Computed values

Cu2MgSiTe4 [I-42m] | r2SCAN+rVV10 | root-mean-square displacement of Cu along one axis at 0 K: 0.053 Å | root-mean-square displacement of Mg along one axis at 0 K: 0.063 Å | root-mean-square displacement of Si along one axis at 0 K: 0.051 Å | root-mean-square displacement of Te along one axis at 0 K: 0.040 Å
rhombohedral K₄CdAs₂ [No. 166] | r2SCAN+rVV10 | root-mean-square displacement of K along one axis at 0 K: 0.071 Å | root-mean-square displacement of Cd along one axis at 0 K: 0.049 Å | root-mean-square displacement of As along one axis at 0 K: 0.053 Å
cubic perovskite CsHgF₃ | r²SCAN | root-mean-square displacement of Cs along one axis at 0 K: 0.048 Å | root-mean-square displacement of Hg along one axis at 0 K: 0.034 Å | root-mean-square displacement of F along one axis at 0 K: 0.086 Å
BaTm2Se4 [Pnma] | r2SCAN+rVV10 | root-mean-square displacement of Ba along one axis at 0 K: 0.039 Å | root-mean-square displacement of Tm along one axis at 0 K: 0.035 Å | root-mean-square displacement of Se along one axis at 0 K: 0.042 Å
tetragonal MnFeSe₂ [No. 115] | r2SCAN+rVV10 | root-mean-square displacement of Mn along one axis at 0 K: 0.049 Å | root-mean-square displacement of Fe along one axis at 0 K: 0.049 Å | root-mean-square displacement of Se along one axis at 0 K: 0.046 Å
NiC2O4 [P21/c] | r2SCAN+U | root-mean-square displacement of Ni along one axis at 0 K: 0.042 Å | root-mean-square displacement of C along one axis at 0 K: 0.051 Å | root-mean-square displacement of O along one axis at 0 K: 0.057 Å
cubic tungsten(IV) oxide [No. 225] | r2SCAN+U | root-mean-square displacement of W along one axis at 0 K: 0.024 Å | root-mean-square displacement of O along one axis at 0 K: 0.046 Å
monoclinic pentavanadium octasulfide [No. 12] | r²SCAN | root-mean-square displacement of V along one axis at 0 K: 0.043 Å | root-mean-square displacement of S along one axis at 0 K: 0.047 Å
monoclinic CsCrP₂O₇ [No. 14] | r2SCAN+U | root-mean-square displacement of Cs along one axis at 0 K: 0.044 Å | root-mean-square displacement of Cr along one axis at 0 K: 0.037 Å | root-mean-square displacement of P along one axis at 0 K: 0.039 Å | root-mean-square displacement of O along one axis at 0 K: 0.059 Å
orthorhombic CuMnHfS₄ [No. 74] | r²SCAN | root-mean-square displacement of Cu along one axis at 0 K: 0.049 Å | root-mean-square displacement of Mn along one axis at 0 K: 0.047 Å | root-mean-square displacement of Hf along one axis at 0 K: 0.036 Å | root-mean-square displacement of S along one axis at 0 K: 0.050 Å
orthorhombic Sr₄SbNTe [No. 63] | r2SCAN+rVV10 | root-mean-square displacement of Sr along one axis at 0 K: 0.046 Å | root-mean-square displacement of Sb along one axis at 0 K: 0.041 Å | root-mean-square displacement of N along one axis at 0 K: 0.064 Å | root-mean-square displacement of Te along one axis at 0 K: 0.042 Å
cubic HgCd₃Se₄ [No. 215] | r2SCAN+rVV10 | root-mean-square displacement of Hg along one axis at 0 K: 0.048 Å | root-mean-square displacement of Cd along one axis at 0 K: 0.049 Å | root-mean-square displacement of Se along one axis at 0 K: 0.046 Å
tetragonal CaPd₂Si₂ [No. 139] | r²SCAN | root-mean-square displacement of Ca along one axis at 0 K: 0.050 Å | root-mean-square displacement of Pd along one axis at 0 K: 0.038 Å | root-mean-square displacement of Si along one axis at 0 K: 0.050 Å
bowieite (dirhodium trisulfide) | r²SCAN | root-mean-square displacement of Rh along one axis at 0 K: 0.031 Å | root-mean-square displacement of S along one axis at 0 K: 0.042 Å
rhombohedral CsLuS₂ [No. 166] | r2SCAN+rVV10 | root-mean-square displacement of Cs along one axis at 0 K: 0.045 Å | root-mean-square displacement of Lu along one axis at 0 K: 0.034 Å | root-mean-square displacement of S along one axis at 0 K: 0.051 Å
perovskite SrIrO₃ [No. 62] | r²SCAN | root-mean-square displacement of Sr along one axis at 0 K: 0.040 Å | root-mean-square displacement of Ir along one axis at 0 K: 0.026 Å | root-mean-square displacement of O along one axis at 0 K: 0.060 Å
NASICON-type silver zirconium phosphate | r²SCAN | root-mean-square displacement of Ag along one axis at 0 K: 0.080 Å | root-mean-square displacement of Zr along one axis at 0 K: 0.034 Å | root-mean-square displacement of P along one axis at 0 K: 0.041 Å | root-mean-square displacement of O along one axis at 0 K: 0.064 Å
orthorhombic SmVO₃ [No. 62] | r2SCAN+U | root-mean-square displacement of Sm along one axis at 0 K: 0.032 Å | root-mean-square displacement of V along one axis at 0 K: 0.036 Å | root-mean-square displacement of O along one axis at 0 K: 0.054 Å
rhombohedral CaTi₄(AsO₄)₆ [No. 148] | r²SCAN | root-mean-square displacement of Ca along one axis at 0 K: 0.059 Å | root-mean-square displacement of Ti along one axis at 0 K: 0.040 Å | root-mean-square displacement of As along one axis at 0 K: 0.036 Å | root-mean-square displacement of O along one axis at 0 K: 0.062 Å
α-SrSiO3 [C2/c] | r²SCAN | root-mean-square displacement of Sr along one axis at 0 K: 0.040 Å | root-mean-square displacement of Si along one axis at 0 K: 0.042 Å | root-mean-square displacement of O along one axis at 0 K: 0.059 Å
GaAl2Te3 [C2/m] | r2SCAN+rVV10 | root-mean-square displacement of Ga along one axis at 0 K: 0.048 Å | root-mean-square displacement of Al along one axis at 0 K: 0.056 Å | root-mean-square displacement of Te along one axis at 0 K: 0.042 Å
Lu2ZnO4 [C2/m] | r²SCAN | root-mean-square displacement of Lu along one axis at 0 K: 0.029 Å | root-mean-square displacement of Zn along one axis at 0 K: 0.047 Å | root-mean-square displacement of O along one axis at 0 K: 0.054 Å
Sc2SbTe [P63/mmc] | r2SCAN+rVV10 | root-mean-square displacement of Sc along one axis at 0 K: 0.049 Å | root-mean-square displacement of Sb along one axis at 0 K: 0.037 Å | root-mean-square displacement of Te along one axis at 0 K: 0.037 Å
hexagonal Ho₃Mn₃Ga₂Si [No. 189] | r²SCAN | root-mean-square displacement of Ho along one axis at 0 K: 0.034 Å | root-mean-square displacement of Mn along one axis at 0 K: 0.046 Å | root-mean-square displacement of Ga along one axis at 0 K: 0.042 Å | root-mean-square displacement of Si along one axis at 0 K: 0.053 Å
orthorhombic lead diiodate [No. 60] | r2SCAN+rVV10 | root-mean-square displacement of Pb along one axis at 0 K: 0.038 Å | root-mean-square displacement of I along one axis at 0 K: 0.035 Å | root-mean-square displacement of O along one axis at 0 K: 0.065 Å
cubic Co₂Pd₂O₇ [No. 227] | r2SCAN+U | root-mean-square displacement of Co along one axis at 0 K: 0.041 Å | root-mean-square displacement of Pd along one axis at 0 K: 0.029 Å | root-mean-square displacement of O along one axis at 0 K: 0.054 Å
rhombohedral AuInS₂ [No. 166] | r²SCAN | root-mean-square displacement of Au along one axis at 0 K: 0.042 Å | root-mean-square displacement of In along one axis at 0 K: 0.041 Å | root-mean-square displacement of S along one axis at 0 K: 0.050 Å
KPb2Br5 [I4/mcm] | r2SCAN+rVV10 | root-mean-square displacement of K along one axis at 0 K: 0.074 Å | root-mean-square displacement of Pb along one axis at 0 K: 0.043 Å | root-mean-square displacement of Br along one axis at 0 K: 0.053 Å
monoclinic TiVO₄ [No. 8] | r2SCAN+U | root-mean-square displacement of Ti along one axis at 0 K: 0.039 Å | root-mean-square displacement of V along one axis at 0 K: 0.037 Å | root-mean-square displacement of O along one axis at 0 K: 0.056 Å
tetragonal CrHfTaO₆ [No. 102] | r2SCAN+U | root-mean-square displacement of Cr along one axis at 0 K: 0.035 Å | root-mean-square displacement of Hf along one axis at 0 K: 0.029 Å | root-mean-square displacement of Ta along one axis at 0 K: 0.027 Å | root-mean-square displacement of O along one axis at 0 K: 0.053 Å
delafossite copper(I) aluminate [No. 166] | r²SCAN | root-mean-square displacement of Cu along one axis at 0 K: 0.045 Å | root-mean-square displacement of Al along one axis at 0 K: 0.042 Å | root-mean-square displacement of O along one axis at 0 K: 0.048 Å
triclinic La₂FeGeO₆ [No. 2] | r2SCAN+U | root-mean-square displacement of La along one axis at 0 K: 0.034 Å | root-mean-square displacement of Fe along one axis at 0 K: 0.039 Å | root-mean-square displacement of Ge along one axis at 0 K: 0.033 Å | root-mean-square displacement of O along one axis at 0 K: 0.060 Å